DFT results

When SiMe3(OH) adsorbed on Si(100)-(2×1), with one H on each dimer atom (intact molecule, surface coverage 0.85 nm^-2) is calculated with r2SCAN+rVV10, the net Bader charge on the adsorbate is -0.03 e and the vacuum level shift on adsorption is -0.24 eV. We ran ωB97M-V//ωB97X-D3(BJ) on gaseous CoH(CO) (name: carbonylhydridocobalt) (remark: not checked against measurements; the double hybrid and the other functionals disagree; spin-contaminated) and found that its adiabatic electron affinity is 1.00 eV and its anion vertical detachment energy is 1.25 eV.